We ran rev-vdW-DF2 on *CH3CHC(O)CHC + *O → *CH2CHC(O)CHC + *OH on Ru(0001) and found that its carbon-hydrogen distance in the activated complex (bond being broken) is 1.38 Å, its forming H-O bond distance at the TS is 1.21 Å, its abs(ν_imag) at the TS, rigid slab is 1319 cm⁻¹, its q_ads(TS), net Bader charge is -1.54 e and its ZPE(TS) − ZPE(reactant state) is -0.12 eV.